When SnZnLi2S4 (space group Pmn2_1) is calculated with r²SCAN+rVV10, the formation energy per atom is -1.04 eV/atom.